Computed values

| crystal | case | method | calculated Eg^dir [eV] | observed |
|---|---|---|---|---|
| willemite-II silicon nitride | applied [001]–[110] shear of +1.12% | GFN1-xTB (tight binding) | 4.857 | unstrained Si3N4 (c (cubic), Fd-3m): band gap 4.8 eV |